Crystal	Space group	Case	Functional	Remark	Formation energy E_f [eV]
C4Si2Ti5W	P3m1	neutral Ti vacancy defect (Vac_Ti) (site 5 of 5), pure-element reservoirs, 48-atom supercell	HSE06 hybrid DFT	doubtful: it includes the strain energy of another functional's geometry	6.9
Rb2PdHg2Cl8 (rubidium palladium mercury chloride)	C2/m	neutral Hg vacancy defect (Vac_Hg), pure-element reservoirs, 26-atom supercell	MACE-MPA-0+D3(BJ) (machine-learned potential)	-	1.6
ZrTi3Ge2 (zirconium titanium germanide)	I4mm	neutral N interstitial (N_i), pure-element reservoirs, 30-atom supercell	vdW-DF3-opt1	doubtful: it includes the strain energy of another functional's geometry	-1.3
LaRhSb2 (lanthanum rhodium antimonide)	C2/m	neutral native Sb interstitial (Sb_i), pure-element reservoirs, 32-atom supercell	r2SCAN meta-GGA	-	1.8
K2AuBr4	P4/mmm	neutral Br vacancy, 28-atom cell, from the pure elements	r2SCAN meta-GGA	-	1.2
Mg2Cu3Ge (magnesium copper germanide)	R-3m	neutral Ge vacancy defect (Vac_Ge), pure-element reservoirs, 24-atom supercell	r2SCAN meta-GGA	-	1.6
MoSTe	P-6m2	neutral S-on-Te antisite, 54-atom cell, from the pure elements	PET-OMat-S (machine-learned potential)	doubtful: it includes the strain energy of another functional's geometry	-1.3
Tl2ZnI4 (thallium zinc iodide)	P2_1	neutral Zn vacancy defect (Vac_Zn), pure-element reservoirs, 28-atom supercell	HSE06 hybrid DFT	doubtful: it includes the strain energy of another functional's geometry	3.3
Ca-Ag-Al compound CaAgAl6	P4/mmm	neutral Al-on-Ca antisite defect (Al_Ca), pure-element reservoirs, 32-atom supercell	r2SCAN meta-GGA	-	2.9
BrInO4Sb2	P4/mmm	neutral In vacancy defect (Vac_In), pure-element reservoirs, 32-atom supercell	DFT-LDA	doubtful: it includes the strain energy of another functional's geometry	7.6
Pt-Pd compound Pt5Pd3	R-3m	neutral Pd vacancy defect (Vac_Pd), 32-atom host supercell, Pd-rich regime	r2SCAN meta-GGA	-	0.8
Co-Cu-In compound CoCuIn2	P6/mmm	neutral Cu-on-In antisite defect (Cu_In) (next to 6 Co), pure-element reservoirs, 36-atom supercell	SevenNet-l3i5 (machine-learned potential)	-	1.9
Ca-Mg-Sn compound CaMgSn6	P4/mmm	neutral Ca vacancy defect (Vac_Ca), pure-element reservoirs, 32-atom supercell	r²SCAN+SOC	doubtful: it includes the strain energy of another functional's geometry	1.9
AlBiO4	Cmmm	neutral antisite aluminum on the bismuth sublattice, pure-element reservoirs, 24-atom supercell	r2SCAN meta-GGA	doubtful	-3.0
Ga4NP2As	P3m1	neutral As vacancy, 32-atom cell, from the pure elements	r²SCAN+D3(BJ)-ATM	-	2.8
Cd3Hg3S5Te	Cm	neutral Te-on-S antisite defect (Te_S) (site 3 of 3), pure-element reservoirs, 36-atom supercell	SevenNet-l3i5 (machine-learned potential)	-	0.3
Mg2ZrO4 (magnesium zirconium oxide)	Fd-3m	neutral Mg-on-Zr antisite defect (Mg_Zr), pure-element reservoirs, 28-atom supercell	MS-PBEl	doubtful: it includes the strain energy of another functional's geometry	7.3
Ta3Nb2TiC6	P-1	neutral C vacancy (next to 2 Nb, 3 Ta and 1 Ti), 24-atom cell, from the pure elements	GGA-PBEsol	-	0.5
Cd2O6SiSn	R3	neutral O vacancy defect (Vac_O) (next to 1 Si), pure-element reservoirs, 40-atom supercell	optB88-vdW	doubtful: it includes the strain energy of another functional's geometry	4.1
Ba4NiO6	R-3c	neutral Ba vacancy (6-fold site), 44-atom cell, from the pure elements	GGA-PBEsol	doubtful	6.1
CCo2HfSi	Cmcm	neutral Hf-on-Co antisite defect (Hf_Co), pure-element reservoirs, 30-atom supercell	GGA-PBEsol	-	2.1
S3Se7Sn3Zr2	Cm	neutral S vacancy defect (Vac_S) (next to 1 Sn and 2 Zr), pure-element reservoirs, 30-atom supercell	HSE06+D3(BJ)	doubtful: it includes the strain energy of another functional's geometry	2.8
Ba-Al-Sn compound BaAl2Sn2	P4/nmm	neutral Ba vacancy defect (Vac_Ba), pure-element reservoirs, 30-atom supercell	r²SCAN+SOC	doubtful: it includes the strain energy of another functional's geometry	2.7
MnSn2SbO8	Cmmm	neutral Sb-on-Sn antisite, 24-atom cell, from the pure elements	GGA-PBEsol	-	1.2